Simulation summary

r2SCAN gives tetragonal ordered In$_{0.5}$Ga$_{0.5}$Sn$_{3}$ in P4/mmm a CIELAB lightness L* of 95, a CIELAB a* (+ red, − green) of -1, a CIE b* of -1 and a C* of 1.
r2SCAN predicts that orthorhombic SrIn$_{2}$Sn$_{6}$ in Cmmm has a CIELAB lightness L* of 91, a CIELAB a* (+ red, − green) of -1, a CIE b* of 1 and a C* of 1.
r2SCAN predicts that Sr2PdPtN2 in Pmmm has a CIELAB lightness L* of 59, a CIELAB a* (+ red, − green) of 5, a CIE b* of 4 and a C* of 7.
r2SCAN predicts that tetragonal Sc$_{2}$Ir$_{5}$B$_{2}$P in P4/mbm has a CIELAB lightness L* of 77, a CIELAB a* (+ red, − green) of -3, a CIE b* of 1 and a C* of 3.
r2SCAN gives orthorhombic Pd$_{6}$Au$_{5}$Sb in Immm a CIELAB lightness L* of 81, a CIELAB a* (+ red, − green) of 1, a CIE b* of 7 and a C* of 7.
r2SCAN gives rhombohedral Y$_{4}$Ag$_{2}$AuAl in R$\bar{3}$m a CIELAB lightness L* of 72, a CIELAB a* (+ red, − green) of 0.00, a CIE b* of 4 and a C* of 4.
r2SCAN gives cubic TiNi$_{4}$Rh in F$\bar{4}$3m a CIELAB lightness L* of 84, a CIELAB a* (+ red, − green) of 0.00, a CIE b* of 0.00 and a C* of 0.00.
r2SCAN predicts that YPdGe3 in P2/m has a CIELAB lightness L* of 78, a CIELAB a* (+ red, − green) of 1, a CIE b* of 1 and a C* of 1.
r2SCAN predicts that cubic Ta$_{6}$RhSb in Pm$\bar{3}$ has a CIELAB lightness L* of 84, a CIELAB a* (+ red, − green) of 0.00, a CIE b* of 7 and a C* of 7.
r2SCAN+rVV10 predicts that tetragonal InSn$_{2}$Bi in I4/mmm has a CIELAB lightness L* of 95, a CIELAB a* (+ red, − green) of 0.00, a CIE b* of 0.00 and a C* of 0.00.
r2SCAN predicts that monoclinic Pd$_{2}$AgGa$_{8}$ in C2/m has a CIELAB lightness L* of 89, a CIELAB a* (+ red, − green) of -1, a CIE b* of 0.00 and a C* of 1.
r2SCAN predicts that tetragonal TiNi$_{2}$Zn in P4/mmm has a CIELAB lightness L* of 75, a CIELAB a* (+ red, − green) of -2, a CIE b* of 0.00 and a C* of 2.
r2SCAN predicts that trigonal MgTiPt in P$\bar{3}$m1 has a CIELAB lightness L* of 80, a CIELAB a* (+ red, − green) of -4, a CIE b* of 9 and a C* of 10.
r2SCAN+rVV10 gives Sb4As3 in R-3m a CIELAB lightness L* of 85, a CIELAB a* (+ red, − green) of 0.00, a CIE b* of -4 and a C* of 4.
r2SCAN gives Y3IrAg in Fmmm a CIELAB lightness L* of 77, a CIELAB a* (+ red, − green) of 2, a CIE b* of 8 and a C* of 9.
r2SCAN gives orthorhombic La$_{3}$NiAu$_{3}$ in Imm2 a CIELAB lightness L* of 78, a CIELAB a* (+ red, − green) of 2, a CIE b* of 2 and a C* of 3.
r2SCAN gives Ca2CuGa7 in P-4m2 a CIELAB lightness L* of 81, a CIELAB a* (+ red, − green) of -1, a CIE b* of -2 and a C* of 3.
r2SCAN predicts that Sr2Ag3Zn4In in P-4m2 has a CIELAB lightness L* of 90, a CIELAB a* (+ red, − green) of -2, a CIE b* of 7 and a C* of 7.
r2SCAN gives orthorhombic Mg$_{3}$Ga$_{9}$Al$_{2}$ in Immm a CIELAB lightness L* of 91, a CIELAB a* (+ red, − green) of -1, a CIE b* of 0.00 and a C* of 1.
r2SCAN gives Sr2LaZn3 in Cmmm a CIELAB lightness L* of 83, a CIELAB a* (+ red, − green) of -6, a CIE b* of 4 and a C* of 7.
r2SCAN predicts that orthorhombic Mg$_{2}$NbRh$_{2}$ in Cmmm has a CIELAB lightness L* of 81, a CIELAB a* (+ red, − green) of 4, a CIE b* of 0.00 and a C* of 4.
r2SCAN predicts that Zr2Ir5Sn in Pbam has a CIELAB lightness L* of 79, a CIELAB a* (+ red, − green) of -1, a CIE b* of -1 and a C* of 1.
r2SCAN gives tetragonal Nb$_{5}$W$_{3}$ in P4/mmm a CIELAB lightness L* of 80, a CIELAB a* (+ red, − green) of 1, a CIE b* of 1 and a C* of 2.
r2SCAN gives trigonal VMoGaC in P$\bar{3}$m1 a CIELAB lightness L* of 75, a CIELAB a* (+ red, − green) of 1, a CIE b* of 0.00 and a C* of 1.
r2SCAN predicts that trigonal SrRhV$_{2}$O$_{8}$ in P$\bar{3}$m1 has a CIELAB lightness L* of 47, a CIELAB a* (+ red, − green) of -5, a CIE b* of 0.00 and a C* of 5.
r2SCAN predicts that cubic Sc$_{6}$Ru$_{7}$Ga$_{16}$ in Fm$\bar{3}$m has a CIELAB lightness L* of 77, a CIELAB a* (+ red, − green) of -2, a CIE b* of 14 and a C* of 14.
r2SCAN+rVV10 predicts that orthorhombic La$_{3}$AlC$_{3}$ in Pmma has a CIELAB lightness L* of 70, a CIELAB a* (+ red, − green) of 3, a CIE b* of 8 and a C* of 8.
r2SCAN gives tetragonal Ta$_{4}$MnFe$_{3}$ in P4/mmm a CIELAB lightness L* of 79, a CIELAB a* (+ red, − green) of 0.00, a CIE b* of 0.00 and a C* of 0.00.
r2SCAN+rVV10 predicts that Sr2Au2SbP in P-6m2 has a CIELAB lightness L* of 75, a CIELAB a* (+ red, − green) of -3, a CIE b* of 2 and a C* of 4.
r2SCAN gives monoclinic Mo$_{2}$SbSe$_{2}$ in P2$_{1}$/m a CIELAB lightness L* of 72, a CIELAB a* (+ red, − green) of -1, a CIE b* of -2 and a C* of 2.
r2SCAN gives Ba5Si4 in C2/m a CIELAB lightness L* of 70, a CIELAB a* (+ red, − green) of -1, a CIE b* of 2 and a C* of 3.
r2SCAN gives tetragonal Ba$_{2}$AuGa$_{7}$ in P$\bar{4}$m2 a CIELAB lightness L* of 81, a CIELAB a* (+ red, − green) of 0.00, a CIE b* of 2 and a C* of 2.